Crystal  Case  Functional  Remark  Stable net charge for a Fermi energy anywhere between the band edges of the WS2 monolayer [e]
O dangling bond (backed by two Hf) with F in place of the O near the interface of amorphous HfO2 on monolayer WS2  distance from interface 1 into the amorphous HfO2: 1.2 Å  r2SCAN+rVV10  one site in one model; shallow levels aren't counted  0.00